Relaxed structures from a DFT study of Si on P's site at the Al core of the 30° Shockley partial in AlP (F-43m)

They can include metastable forms and reference structures, such as a clean host or a free molecule. Learned potentials proposed many of the starting structures, and made any amorphous part.

The defect in the dipole's cell (Al288P287Si, charge +2, net moment 1 μB), relaxed in r2SCAN:
576
Lattice="20.7067 -18.9869 0.9243 19.6401 18.9869 -0.847 0 0 15.4947" pbc="T T T"
P 12.071 9.064 -0.354
Al 14.317 9.86 -0.251
Al 27.74 9.872 -0.309
P 16.6 5.921 -0.196
P 23.318 5.916 -0.16
Al 18.838 6.704 -0.163
Al 25.537 6.717 -0.209
P 18.814 9.074 -0.185
P 25.517 9.079 -0.225
Al 21.05 9.86 -0.177
P 14.344 12.242 -0.239
P 21.055 12.231 -0.152
Al 16.595 13.021 -0.163
Al 23.285 13.019 -0.179
P 21.157 2.752 -0.075
Al 23.375 3.549 -0.092
Al 16.667 3.555 -0.126
P 16.67 15.399 -0.084
P 23.31 15.389 -0.11
Al 18.919 16.203 -0.059
Al 14.697 0.401 0.043
Al 21.284 0.385 0.046
Al 27.941 0.454 0.04
P 12.534 -0.446 0.127
P 19.059 -0.401 0.055
P 25.762 -0.408 0.07
Al 19.191 -2.769 0.165
Al 25.924 -2.784 0.246
Al 12.557 -2.818 0.271
P 28.294 -6.713 0.376
Al 10.36 -6.075 0.444
P 10.398 -3.753 0.449
P 30.554 -3.492 0.415
Al 30.544 -5.9 0.465
P 8.103 -6.763 0.565
Al 5.885 -2.795 0.675
Al 32.828 -2.772 0.758
P 5.93 -0.413 0.808
Al 3.774 0.428 0.908
P 39.793 -0.405 0.998
Al 37.579 0.401 1.044
P 33.017 -0.375 1.078
P 4.088 2.782 1.149
Al 6.366 3.55 1.219
P 6.42 5.921 1.323
Al 33.342 3.652 1.399
P 33.358 5.999 1.445
Al 8.683 6.679 1.5
P 9.253 -0.594 1.609
P 11.031 2.71 1.608
P 31.105 2.94 1.603
Al 28.872 6.778 1.609
P 28.871 9.128 1.617
Al 10.945 9.88 1.557
Al 13.271 3.54 1.726
P 13.218 5.909 1.653
P 26.666 5.947 1.725
Al 15.463 6.702 1.728
P 15.449 9.076 1.698
Al 24.398 9.864 1.72
P 24.397 12.229 1.743
P 17.797 2.758 1.833
Al 20.028 3.547 1.85
Al 26.697 3.586 1.798
P 19.965 5.915 1.783
Al 22.194 6.705 1.776
P 22.17 9.073 1.757
Al 17.693 9.86 1.75
P 17.711 12.234 1.775
Al 19.951 13.025 1.794
P 24.499 2.76 1.853
P 20.008 15.399 1.87
Al 22.244 16.205 1.853
P 15.727 -0.4 2.033
P 22.418 -0.409 1.996
P 29.046 -0.411 1.991
Al 11.359 0.383 1.982
Al 17.948 0.395 1.992
Al 24.628 0.393 1.986
Al 31.103 0.65 1.974
P 18.094 -16.214 2.101
Al 20.335 -15.413 2.071
P 20.32 -3.561 2.113
Al 15.853 -2.767 2.134
Al 22.55 -2.778 2.125
P 20.394 -13.042 2.155
Al 22.639 -12.254 2.168
Al 15.953 -12.22 2.213
P 15.945 -9.859 2.242
P 22.657 -9.881 2.199
Al 18.181 -9.078 2.2
Al 24.904 -9.099 2.245
P 18.152 -6.712 2.187
P 24.894 -6.723 2.222
Al 20.387 -5.93 2.174
P 13.635 -3.569 2.229
P 27.095 -3.56 2.213
Al 13.678 -5.938 2.266
Al 27.141 -5.941 2.289
Al 9.226 -2.897 2.3
Al 29.343 -2.778 2.276
P 29.409 -9.918 2.384
Al 11.469 -9.096 2.373
P 11.456 -6.74 2.405
P 31.67 -6.712 2.435
Al 6.983 -5.979 2.514
Al 33.928 -5.955 2.613
P 7.001 -3.616 2.563
Al 7.241 0.395 2.618
P 33.985 -3.568 2.686
Al 36.258 -2.796 2.777
P 2.744 -0.406 2.853
Al 0.536 0.405 2.897
P 36.458 -0.418 2.96
Al 34.27 0.403 3.01
P 7.544 2.714 3.141
P 34.409 2.776 3.289
Al 32.244 6.768 3.402
Al 9.826 3.457 3.48
P 9.819 5.851 3.465
P 29.997 6.042 3.535
P 12.068 9.07 3.516
Al 29.991 3.709 3.554
Al 12.065 6.682 3.567
P 25.523 9.093 3.649
Al 14.317 9.858 3.623
Al 27.748 9.892 3.568
P 14.341 12.24 3.637
P 14.409 2.748 3.7
P 27.833 2.781 3.723
P 16.595 5.912 3.68
P 23.322 5.922 3.715
Al 18.835 6.701 3.713
Al 25.54 6.731 3.663
P 18.817 9.072 3.69
Al 21.053 9.863 3.697
P 21.068 12.237 3.722
Al 16.591 13.018 3.712
Al 23.301 13.032 3.695
P 21.16 2.757 3.799
Al 16.655 3.542 3.752
Al 23.376 3.555 3.781
P 16.65 15.397 3.79
P 23.361 15.408 3.762
Al 18.9 16.198 3.815
P 19.09 -0.404 3.927
P 25.741 -0.414 3.948
Al 14.542 0.39 3.937
Al 21.303 0.391 3.922
Al 27.929 0.41 3.914
P 21.434 -16.211 4.001
Al 23.685 -15.414 4.017
Al 19.199 -2.771 4.041
P 12.281 -0.41 4.047
Al 17.001 -15.405 4.053
P 17.046 -13.035 4.133
P 23.753 -13.043 4.108
Al 19.285 -12.244 4.1
P 19.293 -9.874 4.133
Al 21.534 -9.089 4.133
P 21.513 -6.718 4.118
Al 17.036 -5.929 4.126
Al 23.756 -5.94 4.146
P 16.977 -3.563 4.068
P 23.695 -3.567 4.078
Al 25.933 -2.784 4.119
Al 26.005 -12.26 4.175
P 26.034 -9.883 4.194
Al 14.832 -9.081 4.191
P 14.808 -6.72 4.186
Al 12.493 -2.773 4.15
P 12.603 -9.873 4.278
Al 28.287 -9.102 4.299
P 28.296 -6.71 4.251
Al 10.306 -5.911 4.326
Al 30.545 -5.899 4.342
P 10.258 -3.508 4.338
P 30.569 -3.486 4.252
P 8.096 -6.734 4.442
Al 5.961 -2.792 4.544
Al 32.855 -2.794 4.62
P 6.222 -0.417 4.635
Al 3.957 0.395 4.756
P 33.146 -0.42 4.938
P 39.751 -0.411 4.883
Al 37.55 0.403 4.929
Al 31.086 0.65 4.961
P 4.119 2.763 5.015
Al 6.385 3.539 5.076
Al 33.359 3.648 5.247
P 6.429 5.914 5.185
P 33.363 5.996 5.317
Al 8.687 6.679 5.368
Al 10.944 9.883 5.43
P 10.986 2.68 5.507
P 31.133 2.922 5.45
P 13.206 5.889 5.526
Al 28.872 6.78 5.487
P 28.87 9.129 5.492
Al 13.247 3.514 5.608
Al 26.698 3.585 5.643
P 26.665 5.946 5.593
Al 15.454 6.692 5.601
Al 22.195 6.705 5.65
P 15.446 9.069 5.57
P 22.169 9.072 5.632
Al 17.691 9.856 5.623
Al 24.396 9.861 5.595
P 17.712 12.232 5.646
P 24.392 12.225 5.623
P 17.801 2.759 5.705
P 24.5 2.759 5.724
Al 20.031 3.548 5.723
P 19.966 5.916 5.657
Al 19.952 13.024 5.664
P 20.014 15.4 5.731
Al 22.249 16.209 5.71
P 15.742 -0.406 5.846
P 29.166 -0.367 5.847
Al 17.957 0.394 5.837
Al 20.328 -15.41 5.946
P 22.417 -0.409 5.88
Al 24.628 0.392 5.869
P 18.087 -16.213 5.974
P 20.391 -13.039 6.029
Al 22.635 -12.246 6.043
P 20.322 -3.56 5.99
Al 15.853 -2.772 5.992
Al 22.552 -2.778 5.995
Al 15.957 -12.219 6.084
P 15.946 -9.859 6.121
P 22.658 -9.874 6.073
Al 18.182 -9.078 6.076
Al 24.906 -9.093 6.122
P 18.152 -6.711 6.066
P 24.9 -6.716 6.096
Al 13.682 -5.943 6.122
Al 20.388 -5.93 6.051
P 13.636 -3.578 6.062
P 27.114 -3.546 6.078
Al 29.364 -2.751 6.122
Al 11.238 0.373 6.066
Al 11.469 -9.1 6.212
P 11.458 -6.746 6.21
Al 27.149 -5.931 6.168
P 29.41 -9.918 6.257
P 31.667 -6.709 6.309
Al 6.978 -5.989 6.403
Al 9.198 -2.892 6.402
Al 33.926 -5.956 6.494
P 6.978 -3.63 6.478
P 33.978 -3.569 6.571
Al 36.251 -2.794 6.659
P 2.766 -0.399 6.661
Al 0.549 0.405 6.734
Al 7.118 0.416 6.708
P 36.432 -0.413 6.855
Al 34.248 0.437 6.899
P 7.504 2.749 7.036
P 9.207 -0.585 7.081
P 34.408 2.794 7.16
P 9.811 5.862 7.34
Al 32.243 6.782 7.268
Al 9.802 3.475 7.368
Al 29.989 3.666 7.396
P 30.01 6.009 7.401
Al 12.063 6.68 7.437
P 12.071 9.062 7.381
Al 27.74 9.872 7.446
Al 25.538 6.717 7.536
P 25.517 9.079 7.524
Al 14.317 9.86 7.496
P 14.345 12.241 7.513
P 14.431 2.754 7.571
P 27.821 2.805 7.584
Al 16.666 3.555 7.622
P 16.599 5.922 7.553
P 23.319 5.916 7.589
Al 18.838 6.705 7.586
P 18.814 9.074 7.565
Al 21.049 9.861 7.571
P 21.055 12.231 7.597
Al 16.595 13.021 7.583
Al 23.285 13.02 7.57
P 23.31 15.39 7.638
Al 27.975 0.455 7.744
P 21.157 2.753 7.673
Al 23.376 3.55 7.654
P 16.674 15.4 7.653
Al 18.921 16.202 7.683
P 19.06 -0.4 7.806
P 25.79 -0.408 7.806
Al 14.696 0.401 7.791
Al 21.286 0.386 7.8
P 21.439 -16.212 7.868
Al 17.006 -15.402 7.928
Al 23.692 -15.416 7.879
P 16.963 -3.555 7.943
P 23.698 -3.562 7.943
Al 19.192 -2.768 7.915
P 12.533 -0.446 7.876
P 17.048 -13.034 8.007
P 23.755 -13.045 7.973
Al 26.009 -12.27 8.043
Al 19.287 -12.243 7.975
P 19.296 -9.874 8.007
Al 21.536 -9.088 8.008
P 21.518 -6.717 7.992
Al 17.026 -5.923 8.001
Al 23.76 -5.936 8.02
Al 12.557 -2.818 8.019
Al 25.935 -2.785 7.984
P 26.036 -9.89 8.067
P 12.586 -9.848 8.15
Al 14.823 -9.074 8.064
P 14.793 -6.709 8.062
P 28.294 -6.712 8.127
P 30.548 -3.483 8.097
Al 28.287 -9.104 8.175
Al 10.36 -6.075 8.193
Al 30.542 -5.895 8.224
P 10.397 -3.753 8.198
P 8.103 -6.763 8.317
Al 5.885 -2.795 8.424
Al 32.825 -2.808 8.509
P 5.93 -0.413 8.556
Al 3.774 0.427 8.657
P 33.076 -0.409 8.796
P 39.788 -0.405 8.751
Al 37.573 0.401 8.801
P 4.087 2.78 8.897
Al 6.365 3.548 8.966
Al 33.366 3.657 9.119
P 6.419 5.918 9.07
Al 31.085 0.637 9.228
P 33.36 6 9.183
Al 8.681 6.677 9.248
P 31.126 2.928 9.332
Al 10.947 9.874 9.295
P 9.252 -0.594 9.357
P 11.03 2.711 9.355
P 13.216 5.911 9.399
Al 28.881 6.762 9.356
P 15.446 9.078 9.447
P 28.874 9.114 9.367
Al 13.27 3.542 9.473
Al 26.699 3.581 9.527
P 19.964 5.915 9.531
P 26.67 5.942 9.468
Al 15.461 6.704 9.476
Al 22.194 6.705 9.524
P 22.169 9.073 9.505
Al 17.69 9.862 9.498
Al 24.397 9.863 9.468
P 17.708 12.237 9.524
P 24.396 12.229 9.492
Al 19.948 13.026 9.542
P 17.797 2.759 9.581
P 24.504 2.755 9.596
Al 20.028 3.548 9.598
P 20.005 15.4 9.617
Al 22.242 16.204 9.601
P 22.437 -0.409 9.742
P 29.094 -0.378 9.724
Al 11.359 0.383 9.729
Al 17.947 0.395 9.741
Al 24.655 0.388 9.731
P 18.092 -16.213 9.848
Al 20.334 -15.413 9.818
P 15.726 -0.4 9.781
P 20.393 -13.042 9.903
Al 22.638 -12.254 9.915
P 22.657 -9.881 9.946
Al 18.182 -9.077 9.946
P 18.154 -6.711 9.934
Al 20.39 -5.928 9.921
P 20.329 -3.559 9.858
P 27.09 -3.551 9.936
Al 15.853 -2.767 9.883
Al 22.563 -2.779 9.868
Al 15.957 -12.219 9.956
P 15.946 -9.859 9.988
Al 24.903 -9.098 9.994
P 24.897 -6.721 9.969
Al 13.678 -5.939 10.013
Al 27.146 -5.934 10.046
P 13.636 -3.571 9.977
Al 9.225 -2.897 10.048
Al 29.352 -2.774 10.005
P 29.409 -9.923 10.132
Al 11.47 -9.1 10.119
P 11.456 -6.744 10.153
P 31.672 -6.736 10.173
Al 6.982 -5.979 10.263
P 7 -3.616 10.312
Al 33.917 -5.948 10.364
P 34.008 -3.561 10.432
Al 7.241 0.395 10.366
Al 36.262 -2.798 10.514
P 2.741 -0.407 10.603
Al 0.531 0.403 10.648
P 36.42 -0.411 10.712
Al 34.241 0.452 10.768
P 7.543 2.714 10.888
P 34.405 2.808 11.034
Al 32.25 6.759 11.147
Al 9.826 3.457 11.228
P 9.819 5.85 11.213
Al 29.976 3.663 11.297
P 30.011 6.002 11.28
Al 12.064 6.684 11.314
P 12.065 9.069 11.263
Al 27.749 9.887 11.314
P 14.407 2.75 11.448
P 16.593 5.913 11.427
Al 25.542 6.725 11.409
P 18.815 9.074 11.437
P 25.524 9.088 11.396
Al 14.311 9.865 11.372
Al 21.051 9.864 11.444
P 14.334 12.247 11.388
Al 23.299 13.031 11.443
P 21.163 2.755 11.544
P 27.816 2.789 11.471
Al 16.654 3.543 11.499
Al 23.379 3.553 11.525
P 23.324 5.92 11.46
Al 18.833 6.702 11.46
P 21.066 12.238 11.469
Al 16.584 13.025 11.459
P 16.648 15.403 11.537
P 23.358 15.408 11.51
Al 18.897 16.198 11.563
P 19.095 -0.404 11.671
P 25.78 -0.415 11.693
Al 14.541 0.392 11.684
Al 21.31 0.388 11.665
Al 27.964 0.436 11.664
P 21.43 -16.213 11.75
Al 17.007 -15.396 11.801
Al 23.681 -15.417 11.765
Al 19.286 -12.241 11.848
P 16.981 -3.563 11.814
P 23.704 -3.564 11.824
Al 19.205 -2.772 11.787
P 12.28 -0.41 11.795
P 17.046 -13.029 11.881
P 23.747 -13.048 11.855
Al 25.999 -12.268 11.922
P 19.293 -9.872 11.881
P 26.025 -9.896 11.941
Al 14.832 -9.084 11.938
Al 21.534 -9.087 11.88
P 14.808 -6.723 11.933
P 21.515 -6.716 11.865
Al 17.036 -5.93 11.873
Al 23.759 -5.939 11.893
Al 12.493 -2.774 11.897
Al 25.951 -2.793 11.863
P 12.603 -9.881 12.024
Al 28.275 -9.11 12.045
P 28.288 -6.735 11.997
Si 30.568 -3.474 11.985
Al 10.307 -5.914 12.073
Al 30.541 -5.894 12.086
P 10.258 -3.51 12.085
P 8.097 -6.738 12.188
Al 5.959 -2.792 12.292
Al 32.847 -2.79 12.378
P 6.222 -0.417 12.383
Al 3.957 0.394 12.503
P 39.735 -0.409 12.63
P 33.102 -0.38 12.686
Al 37.53 0.405 12.679
P 4.118 2.762 12.762
Al 6.384 3.537 12.824
P 6.428 5.911 12.932
Al 33.363 3.65 13.011
P 33.359 5.996 13.071
Al 8.685 6.678 13.115
Al 31.104 0.622 13.211
P 31.123 2.921 13.222
Al 28.877 6.765 13.23
P 28.873 9.117 13.234
Al 10.946 9.878 13.185
P 10.986 2.681 13.255
P 13.204 5.893 13.276
P 26.666 5.944 13.341
Al 15.453 6.694 13.349
P 15.443 9.07 13.317
Al 24.396 9.859 13.341
Al 13.247 3.517 13.356
Al 26.691 3.585 13.407
P 19.966 5.915 13.403
Al 22.195 6.704 13.396
P 22.168 9.071 13.378
Al 17.688 9.859 13.37
P 17.709 12.234 13.392
P 24.392 12.223 13.369
Al 19.95 13.025 13.411
P 17.802 2.758 13.45
P 24.497 2.755 13.47
Al 20.032 3.547 13.468
P 20.009 15.4 13.481
Al 22.246 16.209 13.458
P 15.742 -0.407 13.591
P 22.423 -0.411 13.622
Al 17.958 0.394 13.581
Al 24.636 0.388 13.609
P 18.08 -16.212 13.725
Al 20.324 -15.411 13.695
P 20.326 -3.56 13.737
Al 15.854 -2.773 13.738
Al 22.559 -2.78 13.743
P 29.096 -0.386 13.652
P 20.388 -13.041 13.777
Al 15.956 -12.22 13.835
Al 22.632 -12.248 13.79
P 22.654 -9.877 13.821
Al 18.181 -9.078 13.824
P 18.152 -6.711 13.814
P 24.896 -6.721 13.844
Al 20.388 -5.93 13.797
P 13.637 -3.579 13.808
P 27.084 -3.551 13.849
Al 11.239 0.373 13.813
P 15.945 -9.859 13.869
Al 24.902 -9.096 13.867
Al 13.682 -5.945 13.869
Al 27.146 -5.934 13.904
Al 29.351 -2.79 13.896
P 29.41 -9.922 14.002
Al 11.47 -9.105 13.959
P 11.458 -6.75 13.956
P 31.67 -6.73 14.061
Al 6.977 -5.989 14.148
Al 9.198 -2.892 14.149
Al 33.913 -5.942 14.242
P 6.978 -3.63 14.224
P 33.994 -3.552 14.331
Al 36.252 -2.793 14.415
P 2.764 -0.399 14.406
Al 0.548 0.404 14.476
Al 7.118 0.416 14.455
P 36.407 -0.407 14.607
Al 34.221 0.456 14.678
P 9.207 -0.584 14.828
P 7.505 2.749 14.784
P 34.402 2.809 14.929
Al 32.24 6.781 15.026
Al 9.803 3.476 15.116
P 9.812 5.863 15.089
Al 29.973 3.67 15.181
P 30.005 6.013 15.154
Al 12.063 6.681 15.191
P 14.432 2.754 15.318
P 27.807 2.805 15.35
P 21.438 -16.212 15.614
Al 23.691 -15.416 15.625
Al 17.003 -15.398 15.682
P 23.754 -13.045 15.72
Al 19.286 -12.242 15.724
P 21.515 -6.719 15.74
Al 17.026 -5.924 15.748
P 16.962 -3.556 15.689
P 23.689 -3.565 15.705
P 17.047 -13.031 15.758
Al 26.009 -12.27 15.789
P 19.294 -9.874 15.755
P 26.035 -9.891 15.813
Al 14.822 -9.074 15.814
Al 21.534 -9.089 15.756
P 14.793 -6.71 15.81
Al 23.756 -5.939 15.765
P 12.585 -9.849 15.9
Al 28.287 -9.104 15.916
